Simulation summary

crystal	symmetry	system	method	remark	result
orthorhombic CdMg3Se2Te2	Pmmm	-	DFT-PBEsol	-	modulus of rigidity (Hill average) 34.50 GPa; VRH Young's modulus 86.37 GPa; isotropic Poisson ratio (VRH) 0.252; v_L (polycrystal) 4.445 km/s; transverse wave speed c_T in a polycrystalline solid 2.560 km/s; Debye temperature Θ_D from the average sound velocity 295.1 K
trigonal MoWSe3Te	P3m1	uniaxial [11-20] strain of -2.25%, laterally clamped	GLLB-SC	doubtful	m_e* 0.51 mₑ
hexagonal Mo4CP2	P-62m	-	BLYP	-	calculated energy band gap 0.00 eV
orthorhombic Hf3ZrO8	C222	+2% (010) biaxial strain	DFT-PBEsol	-	m_e* 0.59 mₑ
tetragonal TiPbO2S	P4mm	external pressure of 10 GPa	DFT-PBE	-	minimum optical phonon frequency ω_min at the Γ point (imaginary modes negative) 115.0 cm⁻¹
cubic Al3BN4	P-43m	+3.6% (001) biaxial strain	DFT-PBEsol	-	minimum optical phonon frequency ω_min at the Γ point (imaginary modes negative) 317.8 cm⁻¹; average ε_∞ 4.991; static refractive index n(0) averaged over directions 2.234; linear birefringence (e-ray index minus o-ray index) 0.006
monoclinic W4S5Se3	Pm	+3% (001) biaxial strain	r2SCAN+D3(BJ)	-	harmonic mean of the directional hole effective masses 0.621 mₑ; energy relative to the unstrained structure 27.92 meV/atom; average in-plane stress (tensile positive) 7.595 GPa
orthorhombic Os2TiHfAs2	Amm2	-	RPBE	doubtful: the average over energy may be far from the value at the Fermi level itself, and can even change the other way	DOS near E_F (about ±0.4 eV) 0.555 states/eV per atom
rhombohedral ZnNiLa2Se6	R-3	-	PET-OMAD-S (machine-learned potential)	-	B_0 67 GPa
Sb2S3	R-3m	-	PBE+D3(BJ)	-	C33 41.23 GPa; C44 23.88 GPa
CaCu2O4	I41/a	-4.5% biaxial strain in the (001) plane	DFT-r2SCAN	-	calculated energy band gap 0.85 eV
rhombohedral RuZrN2	R-3m	under +3.6% shear between [0001] and [1-100]	GW (G₀W₀@PBE)	-	calculated energy band gap 0.82 eV
tin disulfide (SnS2)	-	nanosheet	rSCAN	-	electron affinity 5.21 eV
rhombohedral lithium aluminum telluride (LiAlTe2)	R3m	-	MACE-MPA-0 (machine-learned potential)	-	B_0 29 GPa
Pb4C3Ge	P-43m	-	SevenNet-0 (machine-learned potential)	without LO-TO splitting	top zone-centre optical mode 385 cm⁻¹
trigonal Cd4Mg2S3Se3	P3m1	external pressure of 6 GPa	DFT (LDA)	-	m_e* 0.13 mₑ